compound, case, method, remark, thermodynamically stable charge state for EF at the Si0.75Ge0.25 valence band maximum [e], equilibrium charge state with EF at the conduction band edge of Si0.75Ge0.25 [e]
F added to a regular Si-Si bond near the interface of SiO2 on Si-strained Si0.75Ge0.25(001), 1.5 Å into the Si0.75Ge0.25 from interface 1, HISS, one site in one model; shallow levels aren't counted; the passivant doesn't stay bonded at the defect; the defect moves or rebonds away from this site; its depth differs with its charge, 1, -1